Computed values

When AuSbO₄ in C2/c, no. 15 is calculated with PET-OMAD-S (machine-learned potential), the lowest zone-centre optic mode frequency (negative when imaginary) is 88.87 1/cm, the directionally averaged lattice thermal conductivity κL at 300 K is 11.75 W/(m K) and the isotropic average of the lattice thermal conductivity tensor at 300 K in the absence of isotopic disorder is 11.77 W/(m K).
When TaMoGa in I4mm is calculated with PET-OMat-S (machine-learned potential) (remark: without LO-TO splitting), the highest-frequency Γ mode without LO–TO splitting is 220 1/cm.